Simulation summary

Q: What does DFT-PBE give for half-Heusler ZrCoAs?
A: The ΔE_f is -0.85 eV/atom.